Compound	Symmetry	Case	Theory	Remark	Result
WSSe	P6̄m2	(0001) in-plane biaxial strain of +1%	r2SCAN+D3(BJ)	-	m_h* (harmonic average over directions) 0.673 m0; E_strain 3.157 meV/atom; mean biaxial stress (tension positive) 2.670 GPa
Cu₂Sr₂O₅	Pbam	under uniaxial strain of +2.4% in the [100] direction	PBEsol	-	mean density of states in a window of roughly ±0.4 eV centred on E_F 0.559 states/eV per atom; E_strain 2.812 meV/atom; uniaxial stress (tension positive) 3.077 GPa
HfSc₃N₄	Cmmm	under uniaxial strain of -3% in the [001] direction	TM	-	mean density of states in a window of roughly ±0.2 eV centred on E_F 0.139 states/eV per atom
AlScN₂	R3̄m	-	LDA	-	theoretical minimum direct band gap 2.436 eV
AlGaInTe₃	Cm	-	r2SCAN+D3(BJ)	-	V/N 32.5 Å³ per atom
scheelite-type TcKO₄	I4₁/a	(001) in-plane biaxial strain of -0.8%	PBEsol	without LO-TO splitting	highest phonon wavenumber at q = 0 (without LO–TO splitting) 923 cm^-1
C3H5AuClN	P21/m	-	optB88-vdW	-	theoretical minimum direct band gap 3.962 eV
Co5GaC2	Immm	-0.5% biaxial strain in the (001) plane	PBEsol	-	a-axis lattice constant 2.806 Å; b lattice parameter 4.927 Å; unit cell dimension c 10.77 Å; volumetric mass density 8.667 g/cm^3; average nearest-neighbor distance ⟨d_NN⟩ 2.004 Å; d_min(C–first shell) 1.902 Å